optB88-vdW on rev-vdW-DF2 geometries predicts that an ordered monolayer of the carboxylic acid C7H5F9O2 (R-COOH → RCOO* + ½ H2, R = 1H,1H,2H,2H-perfluorohexyl) on bare Al(111) (2.9 molecules per nm², 1 per cell) (remark: not checked against measurements; a thicker slab binds a little more weakly) has a monolayer formation energy per molecule from the uncoated substrate and the vapor (negative values favorable) of -2.59 eV. r2SCAN+rVV10 on rev-vdW-DF2 geometries gives an ordered monolayer of the carboxylic acid C9H18O2 (R-COOH → RCOO* + H*, R = octyl, H* on a surface anion) on bare monoclinic ZrO2(001) substrate (2.48 molecules/nm², 2 per cell) (remark: not checked against measurements; the surface may rebuild to a lower form; includes a rearrangement of the surface) a monolayer formation energy per molecule from the uncoated substrate and the vapor (negative values favorable) of -3.23 eV.